Calculated properties

When the (100) face of theta-alumina (11.6 Å thick film) is calculated with GGA-PBE, the electron affinity (EA) is 2.62 eV. Measurements on Al2O3 (amorphous) find an electron affinity of 3 eV.

When a 2D sheet of ZrTiN2I2 (space group Pmm2) (2-layer) is calculated with HSE (remark: doubtful), the electron affinity (EA) is 4.62 eV.

When a thin film exposing the (11-20) face of Na2HCl (~7 Å thick ({110} of the parent cubic lattice), outermost Cl replaced by Br) is calculated with GGA-PBE, the electron affinity (EA) is 1.72 eV.

We ran HSE06+D3(BJ) on the (100) surface of Cd4ZnS3Se2 (space group Imm2) (4.1 Å film) and found that its electron affinity (EA) is 3.39 eV.

We ran GGA-PBE on the (11-20) surface of SrZn2AsSb (space group P3m1) (8.7 Å film) and found that its electron affinity (EA) is 3.06 eV.

We ran HSE on the (11-20) face of ZrSiC2 (space group R3m) (6.6 Å thick film) and found that its electron affinity (EA) is 2.52 eV.

We ran rVV10 on a 2D sheet of Bi2Sb2SeTe5 (space group Pm) (1 monolayer) (remark: doubtful) and found that its electron affinity (EA) is 4.56 eV.

When a sheet of WMoS4 (space group C2/m) (1 layer) is calculated with vdW-DF-cx, the electron affinity (EA) is 3.96 eV.

When the (100) face of AgCuS (silver copper sulfide) (space group Cmcm) (3.9 Å thick film) is calculated with DFT-LDA, the electron affinity (EA) is 3.36 eV.

We ran LAK on the (11-20) face of In2GaAl2P5 (space group R3m) (8.0 Å thick film) and found that its electron affinity (EA) is 3.89 eV.

When the (101) face of YOCl (yttrium oxychloride) (space group P4/nmm) (6.6 Å thick film) is calculated with HSE06@PBE, the electron affinity (EA) is 1.62 eV.

We ran GGA-PBEsol on the (10-10) surface of w-BN (space group P63mc) (4.4 Å film) and found that its electron affinity (EA) is 1.23 eV. In experiments on BN (cubic, F-43m), the electron affinity is -0.3 eV.

We ran GGA-PBE on the (110) face of metacinnabar (mercury sulfide) (16.6 Å thick film) and found that its electron affinity (EA) is 5.19 eV.

When the (010) face of MgSiSb2 (space group Pna21) (13.5 Å thick film) is calculated with r²SCAN, the electron affinity (EA) is 4.14 eV.

When the (111) face of cubic strontium fluoride (16.6 Å thick film) is calculated with PW91, the electron affinity (EA) is 0.68 eV.

When the (110) face of zinc-blende gallium phosphide (5.8 Å thick film) is calculated with PBE+D4, the electron affinity (EA) is 5.02 eV. When it is measured, the electron affinity is 3.45 eV (single crystal, (110) face, cleaved surface, approximate preliminary value, photoemission).

When a 2D sheet of Sb2SeTe2 (space group R3m) (2-layer) is calculated with PBE+D3(BJ) (remark: doubtful), the electron affinity (EA) is 4.91 eV.

We ran HSE on the (11-20) face of CdHgZn3S5 (space group R3m) (5.9 Å thick film) and found that its electron affinity (EA) is 3.71 eV.

When the (100) face of HfZrO4 (HZO) (space group I-4m2) (6.0 Å thick film) is calculated with HSE06@PBE, the electron affinity (EA) is 2.13 eV.

When a 2D sheet of 2H-WSSe (space group P63mc) (3-layer) is calculated with r2SCAN+rVV10 (remark: doubtful), the electron affinity (EA) is 3.47 eV.

When the (100) face of TiWO5 (space group Pmn21) (9.5 Å thick film) is calculated with HSE03, the electron affinity (EA) is 5.26 eV.

When the (110) face of HgTe (mercury telluride) (space group F-43m) (6.9 Å thick film) is calculated with r²SCAN, the electron affinity (EA) is 4.11 eV. Experiment gives HgTe (F-43m) an electron affinity of 5.5 eV.

We ran GGA-PBE on a 2D sheet of Pt3Se4S2 and found that its electron affinity (EA) is 4.41 eV.

We ran DFT-LDA on the (010) face of marcasite iron disulfide (space group Pnnm) (13.5 Å thick film) (remark: doubtful) and found that its electron affinity (EA) is 5.04 eV.